Computed values

r2SCAN+rVV10 predicts that Rb2HgCl2F2 [I4/mmm] has a hole mass (in the ab plane) of 1.9 m_e.

DFT (r2SCAN) predicts that CuZrNS [R-3m] has a hole mass (in the ab plane) of 0.93 m_e and a hole mass (along c) of 3.2 m_e.

DFT (r2SCAN) gives Na4P4O8N4H4·2H2O [C2/c] a hole mass (along b) of 28 m_e and a hole mass (normal to the bc plane) of 32 m_e.

DFT (r2SCAN) gives LiVO2F2 [P2_1/m] a hole mass (along b) of 0.75 m_e, a hole mass (at 14° from the normal to the ab plane) of 11 m_e and a hole mass (at 14° from a) of 44 m_e.

r2SCAN+rVV10 gives CaN2Cl2 [C2/m] a hole mass (at 3° from a) of 4.5 m_e, a hole mass (along b) of 5.1 m_e and a hole mass (at 3° from the normal to the ab plane) of 31 m_e.

DFT (r2SCAN) gives BiInTa2O8 [P-1] a hole mass (at 15° from [1−1−1]) of 4.1 m_e, a hole mass (at 19° from [110]) of 5.1 m_e and a hole mass (at 24° from [1−11]) of 20 m_e.

r2SCAN+U predicts that Ca2LaMoO6 [P2_1/c] has a hole mass (at 13° from c) of 2.2 m_e, a hole mass (along b) of 2.3 m_e and a hole mass (at 13° from the normal to the bc plane) of 4.8 m_e.

DFT (r2SCAN) predicts that CsAcMo2O8 [P-3m1] has a hole mass (in the ab plane) of 6.3 m_e and a hole mass (along c) of 17 m_e.